Simulation summary

When the elementary step H₂O* + * → OH* + H* on Mo₅Si₃(110) with Si termination is calculated with RPBE//rev-vdW-DF2 (remark: not checked against measurements), the reaction energy with each species adsorbed separately is -0.96 eV.
We ran HSE06 on r²SCAN geometries on Ga-site B at a full basal ⟨a⟩ screw dislocation in GaN (P6₃mc) (Burgers vector 1/3⟨11-20⟩, line along ⟨11-20⟩, core structure: shuffle set, in the middle of a six-membered ring, one defect per 12.7 Å of line) (remark: not checked against measurements) and found that its most stable charge state at the dislocation core with the Fermi level at mid-gap is 0.00 e, its thermodynamically stable defect charge state in bulk, midgap Fermi level is 0.00 e and its (+1/0) transition level above the bulk valence band maximum for the defect at the dislocation core is 1.14 eV.
We ran PBEsol + transition-state theory with r²SCAN vibrations on a Si vacancy defect in Rh₂Si (Pnma) (remark: the same calculation in r2SCAN missed its lab check on diffusion in compounds; a lower path may exist) and found that its log10 of the defect diffusion coefficient along the c axis in cm²/s at 300 °C is -28.3.
We ran scalar-relativistic CCSD(T) on the Kr + Mo system (two neutral atoms in free space) (lowest-energy state found, with respect to the isolated atoms) (remark: not checked against measurements) and found that its interaction energy at a separation of 1 Å is 196.5 eV, its interaction energy at a separation of 1.1 Å is 129.8 eV, its interaction energy at a separation of 1.2 Å is 86.15 eV, its interaction energy at a separation of 1.3 Å is 58.31 eV, its interaction energy at a separation of 1.4 Å is 39.61 eV and its interaction energy at a separation of 1.5 Å is 26.91 eV.
We ran r²SCAN-D4//ωB97X-D3(BJ) on the gas-phase dissociative ionization e⁻ + 4-CF3C6H4NH2 → C7H4F3 (SMILES FC(F)(F)c1cc[c]cc1) + NH2⁺ + 2 e⁻ (parent molecule: 4-(trifluoromethyl)aniline) and found that its thermochemical threshold at 0 K is 15.37 eV.
We ran transition-state theory on r²SCAN+rVV10 on (cyclopentadienyl)tris(dimethylamido)hafnium adsorbed on a full inhibitor layer of butanoic acid (bound by nPrCOOH → C4H7O2* + ½ H2; 6.3 per nm²) on bare Ru(0001) (1.57 nm² cell, gas at 10 Pa) (remark: not checked against measurements; with estimated vibrations) and found that its log₁₀ of the equilibrium fractional surface coverage of the undissociated molecule at 250 °C, reactions excluded is -10.1.
We ran DFT-r2SCAN on the bcc Mo(110) / L12 Al3Lu(111) junction (listed bottom to top, 18:4 surface-cell match, strain ≤ 2.3%, close-packed rows parallel) (remark: an idealized interface) and found that its vertical spacing between the top Mo plane and the bottom Al₃Lu plane is 2.32 Å, its shortest Mo-Al distance between the lower Mo and the upper Al₃Lu is 2.67 Å and its shortest Mo-Lu distance between the lower Mo and the upper Al₃Lu is 2.86 Å.
We ran DFT-r2SCAN on Hf-site Ag in HfZrO₄ (Pc) (atomically ordered alloy, global-minimum geometry for each charge state q) (remark: the supercell may bias an open shell's anisotropy; not checked against measurements) and found that its minimum principal component of the elastic dipole tensor, charge state -2, Fermi level at the valence band maximum (positive for expansion) is 3.7 eV, its intermediate principal value of the elastic dipole tensor (positive = expansive) for charge state -2, Fermi level at the VBM is 8.5 eV and its maximum eigenvalue of the elastic dipole tensor Pij for q = -2 and EF = E_VBM (positive = expansive) is 13.7 eV.
We ran r²SCAN+rVV10 on Ti-site-substituted BaTiO₃ in the perovskite structure (6 Zr per 8 f.u.) (P4mm, one SQS, σij = 0) (remark: not checked against measurements; its symmetry isn't settled) and found that its O-projected weight of the valence band edge is 0.99, its Ti-projected weight of the conduction band edge is 0.61, its Zr-projected weight of the conduction band edge is 0.31 and its O-projected weight of the conduction band edge is 0.05.
We ran LAK on r²SCAN geometries on a Ga atom (bonded to 4 O; 3.85 Å from the defect) at an O vacancy (charge 0; the missing O was bonded to 1 In, 1 Ga and 2 Zn; nearest metals Zn at 1.6 Å, In at 1.9 Å, Zn at 2.3 Å, Ga at 2.5 Å and Zn at 3.2 Å) in amorphous phase of In-Ga-Zn-O with 1:1:2 cation stoichiometry (remark: such values missed their lab check; a learned potential made the glass; it may ionize in a larger cell; includes a lasting rearrangement of the glass) and found that its ⁷¹Ga C_Q is 12.2 MHz.
When the gas-phase ion-pair formation e⁻ + CH2=C=O → CH2C⁺ + O⁻ + e⁻ (parent molecule: ketene) is calculated with PBE0-D3(BJ)//ωB97X-D3(BJ) (remark: not checked against measurements), the thermochemical threshold at 0 K is 17.30 eV.
We ran a collision-limit estimate on PBE0-D3(BJ) on the gas-phase reaction ZrF4 → ZrF3 + F (remark: not checked against measurements) and found that its upper bound on log10(k∞/s⁻¹) at 200 °C is -52.8, its upper bound on log10(k∞/s⁻¹) at 300 °C is -40.6 and its upper bound on log10(k∞/s⁻¹) at 400 °C is -32.0.